Calculated properties

Calculations on Ni at the Mn position in theta-manganese mononitride (substitution level 1/16) with BEEF-vdW (remark: doubtful) yield a net μ<sub>spin</sub> per cell of 4.199 μB.

Calculations on Au at the Si position in zincblende Si<sub>0.5</sub>Ge<sub>0.5</sub> (6.25% Au doping) with DFT (r2SCAN) (remark: doubtful: the moment doesn't fit the electron count, so bands are partly filled on this k-mesh) yield a net μ<sub>spin</sub> per cell of 1.666 μB and a maximum site-projected spin moment of 0.205 μB.

With DFT (PBEsol), we obtain for Cd at the Cu position in hexagonal copper trifluoride (CuF<sub>3</sub>) [P6<sub>3</sub>22] (substitution level 1/6) a net μ<sub>spin</sub> per cell of 1 μB and a maximum site-projected spin moment of 0.766 μB.

Calculations on Al at the Zn position in cubic Cs<sub>2</sub>MnZnF<sub>6</sub> [Fm-3m] (substitution level 1/4) with DFT (r2SCAN) (remark: doubtful: the moment doesn't fit the electron count, so bands are partly filled on this k-mesh) yield a net μ<sub>spin</sub> per cell of 20.41 μB and a maximum site-projected spin moment of 4.491 μB.

Calculations on Bi at the Mg position in tetragonal Rb<sub>3</sub>MgH<sub>5</sub> [I4/mcm] (substitution level 1/4) with DFT (PBEsol) yield a net μ<sub>spin</sub> per cell of 1 μB and a maximum site-projected spin moment of 0.234 μB.

With vdW-DF2, we obtain for In on the Ru site in RuLaBa₂O₆ [R3̄] (sublattice concentration 1/4) (remark: not the ground state; doubtful: the moment doesn't fit the electron count, so bands are partly filled on this k-mesh) a net μ<sub>spin</sub> per cell of 8.347 μB and a maximum site-projected spin moment of 1.596 μB.

With PBEsol+SOC, we obtain for Fe substituting for Mn in Li2MnSiO4 [Pmn21] (1 in 4) a net μ<sub>spin</sub> per cell of 19 μB, a maximum site-projected spin moment of 4.381 μB and a max. abs. orbital moment on a single atom of 0.121 μB.

Calculations on Cu substituting for Cd in Cd2OSe [I-42d] (1 in 16) with DFT (PBEsol) yield a net μ<sub>spin</sub> per cell of 1.074 μB and a maximum site-projected spin moment of 0.385 μB.

With r²SCAN+D3(BJ)-ATM, we obtain for Y at the Ti position in triclinic TiGeSe<sub>6</sub> [P-1] (substitution level 1/4) a net μ<sub>spin</sub> per cell of 0.995 μB and a maximum site-projected spin moment of 0.158 μB.

Calculations on the neutral O vacancy (site 1 of 4) in tavorite LiNiSO<sub>4</sub>F (supercell size: 32 atoms) with PBEsol+U yield a net μ<sub>spin</sub> per cell of 0.000 μB and a maximum site-projected spin moment of 1.790 μB.

With rVV10, we obtain for a neutral Se antisite on the Ga site (site 3 of 3) in monoclinic ordered In<sub>0.625</sub>Ga<sub>0.375</sub>Te<sub>0.125</sub>Se<sub>0.875</sub> [Pm] (supercell size: 32 atoms) a net μ<sub>spin</sub> per cell of 0.969 μB and a maximum site-projected spin moment of 0.360 μB.

Calculations on a neutral Cs vacancy in Cs2MnCl6 [Fm-3m] (36-atom cell) with DFT (r2SCAN) yield a net μ<sub>spin</sub> per cell of 13 μB and a maximum site-projected spin moment of 2.974 μB.

Calculations on B at the Si position in monoclinic lanthanum monosilicate (La<sub>2</sub>SiO<sub>5</sub>) [P2<sub>1</sub>/c] (substitution level 1/4) with DFT (r2SCAN) (remark: doubtful: the cell isn't fully relaxed) yield a net μ<sub>spin</sub> per cell of 1 μB and a maximum site-projected spin moment of 0.522 μB.

With DFT (r2SCAN), we obtain for the neutral Si vacancy in monoclinic calcium aluminum silicon nitride (CaAlSiN<sub>3</sub>) [P2<sub>1</sub>] (supercell size: 36 atoms) a net μ<sub>spin</sub> per cell of 4 μB and a maximum site-projected spin moment of 0.661 μB.

With r²SCAN+D3(BJ), we obtain for a neutral Ag interstitial in KAgRuF6 [P312] (27-atom cell) a net μ<sub>spin</sub> per cell of 5 μB and a maximum site-projected spin moment of 1.134 μB.

With DFT (LDA), we obtain for Si substituting for O in SrRu2O6 [P-31m] (5.56% Si) (remark: doubtful: a missing or small moment may come from starting with too little spin, or none) a net μ<sub>spin</sub> per cell of 0.002 μB and a maximum site-projected spin moment of 0.007 μB.

With DFT (LDA), we obtain for Ge at the N position in rhombohedral magnesium carbodiimide (MgCN<sub>2</sub>) [R-3m] (substitution level 1/32) a net μ<sub>spin</sub> per cell of 1 μB and a maximum site-projected spin moment of 0.583 μB.

With DFT (LDA), we obtain for Li substituting for Cd in Cd2SnO4 [Pbam] (1 in 8) a net μ<sub>spin</sub> per cell of 0.992 μB and a maximum site-projected spin moment of 0.154 μB.

Calculations on Mn at the Ta position in orthorhombic ditantalum pentoxide (Ta<sub>2</sub>O<sub>5</sub>) [Pmmn] (25% Mn doping) with AM05 yield a net μ<sub>spin</sub> per cell of 2 μB and a maximum site-projected spin moment of 1.673 μB.

With WC, we obtain for Zn substituting for As (site 2 of 2) in a sheet of As2S2Se (1 in 8) a net μ<sub>spin</sub> per cell of 0.999 μB and a maximum site-projected spin moment of 0.160 μB.

With AM05, we obtain for C at the N position (site 1 of 8) in rhombohedral ordered In<sub>0.25</sub>Ga<sub>0.375</sub>Al<sub>0.375</sub>N [R3m] (3.12% C doping) (remark: doubtful) a net μ<sub>spin</sub> per cell of 0.369 μB and a maximum site-projected spin moment of 0.142 μB.

Calculations on K substituting for Ti in ilmenite NiTiO3 [R-3] (1 in 8) with r²SCAN-L (remark: not the ground state) yield a net μ<sub>spin</sub> per cell of 13 μB and a maximum site-projected spin moment of 1.579 μB.

Calculations on O substituting for F in Rb2ZrF6 [P-3m1] (1 in 18) with r²SCAN+rVV10 yield a net μ<sub>spin</sub> per cell of 1 μB and a maximum site-projected spin moment of 0.867 μB.

With HLE17, we obtain for Bi substituting for Ge in ZnAl2GeN4 [I-42m] (1 in 5) a net μ<sub>spin</sub> per cell of 0.995 μB and a maximum site-projected spin moment of 0.188 μB.

Calculations on the neutral As vacancy in orthorhombic ordered AlP<sub>0.5</sub>As<sub>0.25</sub>Sb<sub>0.25</sub> [Amm2] (supercell size: 32 atoms) with HLE17 yield a net μ<sub>spin</sub> per cell of 1 μB and a maximum site-projected spin moment of 0.089 μB.

With DFT (r2SCAN), we obtain for Ni at the Al position in pseudobrookite-type dialuminium titanium pentaoxide (25% Ni doping) a net μ<sub>spin</sub> per cell of 1 μB and a maximum site-projected spin moment of 0.874 μB.

Calculations on the neutral Ti vacancy in orthorhombic indium titanate (In<sub>2</sub>TiO<sub>5</sub>) [Cmcm] (supercell size: 32 atoms) with DFT (r2SCAN) yield a net μ<sub>spin</sub> per cell of 2 μB and a maximum site-projected spin moment of 0.619 μB.

With r²SCAN+D3(BJ), we obtain for the neutral F vacancy in trigonal ZrP<sub>2</sub>O<sub>6</sub>F<sub>2</sub> [P-3] (supercell size: 33 atoms) (remark: doubtful) a net μ<sub>spin</sub> per cell of 1 μB.

Calculations on Zn at the Sc position (site 1 of 3) in monoclinic InSc<sub>3</sub>O<sub>6</sub> [Cm] (11.1% Zn doping) with DFT (r2SCAN) yield a net μ<sub>spin</sub> per cell of 1 μB and a maximum site-projected spin moment of 0.202 μB.

With optB88-vdW, we obtain for the neutral In vacancy (site 1 of 3) in monoclinic indium(II) telluride (InTe) [C2/m] (supercell size: 36 atoms) (remark: doubtful) a net μ<sub>spin</sub> per cell of 0.006 μB and a maximum site-projected spin moment of 0.001 μB.

With DFT (PBEsol), we obtain for P at the O position (3-fold site) in rhombohedral BaNiSe<sub>2</sub>O<sub>8</sub> [R-3] (substitution level 1/32) (remark: doubtful: the cell isn't fully relaxed) a net μ<sub>spin</sub> per cell of 7 μB and a maximum site-projected spin moment of 1.567 μB.

With DFT (PBEsol), we obtain for triclinic Y<sub>7</sub>RuO<sub>12</sub> [P-1] (long dopant–dopant distance) a net μ<sub>spin</sub> per cell of 2 μB and a maximum site-projected spin moment of 0.695 μB.